crystal; method; remark; result
one Cu adatom on bare c-TaN(100) (distorted); transition-state theory on r2SCAN+rVV10 with rev-vdW-DF2's prefactor; "this method missed its lab check on barriers; the slab's magnetism may be an artefact; a soft, vacancy-free slab, unlike the real crystal"; "hopping rate per path in the second easiest direction at 25 °C 2.5e+07 s⁻¹; hopping rate per path in the second easiest direction at 100 °C 2.4e+08 s⁻¹; hopping rate per path in the second easiest direction at 250 °C 3.2e+09 s⁻¹"
a single As adatom on bare GaAs(110); transition-state theory on rev-vdW-DF2 with r2SCAN+rVV10's prefactor; "the same calculation in r2SCAN+rVV10 missed its lab check on barriers; a lower route may have been missed"; "hopping rate per path in the second easiest direction at 25 °C 1.4e-06 s⁻¹; hopping rate per path in the second easiest direction at 100 °C 0.0074 s⁻¹; hopping rate per path in the second easiest direction at 250 °C 130 s⁻¹; hopping rate per path in the second easiest direction at 400 °C 29000 s⁻¹"
Cl adatom on Mo(100); transition-state theory on PBEsol; the same calculation in r2SCAN+rVV10 missed its lab check on barriers; "hopping rate per path in the second easiest direction at 25 °C 3.1e+09 s⁻¹; hopping rate per path in the second easiest direction at 100 °C 1.2e+10 s⁻¹; hopping rate per path in the second easiest direction at 250 °C 5.9e+10 s⁻¹; hopping rate per path in the second easiest direction at 400 °C 1.4e+11 s⁻¹"
a single Na adatom on bare α-quartz SiO2(0001), closed by siloxane bridges; transition-state theory on PBEsol; "the same calculation in r2SCAN+rVV10 missed its lab check on barriers; the search for paths was incomplete; a saddle lies slightly off the traced path; the prefactor is assumed, and may be tenfold off"; "hopping rate per path in the second easiest direction at 25 °C 1.5e+10 s⁻¹; hopping rate per path in the second easiest direction at 100 °C 6.5e+10 s⁻¹; hopping rate per path in the second easiest direction at 250 °C 3.6e+11 s⁻¹"
isolated Ti adatom on Cu(110) under 3% biaxial tensile strain; transition-state theory on PBEsol with r2SCAN+rVV10's prefactor; "not checked against measurements; the adatom is metastable, as it's lower once it enters or rearranges the surface"; "hopping rate per path in the second easiest direction at 25 °C 3.6e-13 s⁻¹; hopping rate per path in the second easiest direction at 100 °C 3.7e-08 s⁻¹; hopping rate per path in the second easiest direction at 250 °C 0.019 s⁻¹; hopping rate per path in the second easiest direction at 400 °C 28 s⁻¹"
Ga adatom on W(100); transition-state theory on r2SCAN+rVV10; "this method missed its lab check on barriers; the slab's magnetism may be an artefact"; "hopping rate per path in the second easiest direction at 25 °C 2.8e-15 s⁻¹; hopping rate per path in the second easiest direction at 100 °C 8.3e-10 s⁻¹; hopping rate per path in the second easiest direction at 250 °C 0.0015 s⁻¹; hopping rate per path in the second easiest direction at 400 °C 4.3 s⁻¹"